cubic Al$_3$Sc (Pm-3m, cubic), L1₂ structure, uniaxial deformation normal to (110) with the transverse lattice parameters held fixed / r2SCAN / Al-Sc bond length (most elongated bond of this type) under a tensile strain of 15% 3.320 Å / Al-Sc bond length (most elongated bond of this type) under a tensile strain of 18% 3.407 Å / Al-Sc bond length (most elongated bond of this type) under a tensile strain of 21% 3.493 Å